Calculated properties

Q: What does GFN1-xTB (tight binding) give for anatase (titanium dioxide) (+2% (001) biaxial strain, out-of-plane dimension fixed)?
A: The elastic strain energy is 8.581 meV atom⁻¹ and the average in-plane normal stress (+ tensile, − compressive) is 6.353 GPa.

Task: estimate the PBE result for GaAlP2 (space group P3m1) (+1% uniaxial strain along [0001]).
Answer: elastic strain energy 1.048 meV atom⁻¹ and applied uniaxial stress (σ > 0 for tension) 1.575 GPa